Computed values

PBEsol gives GeCSi<sub>6</sub>(010) surface (Cm) (d<sub>slab</sub> = 9.3 Å) a workfunction of 4.9 eV.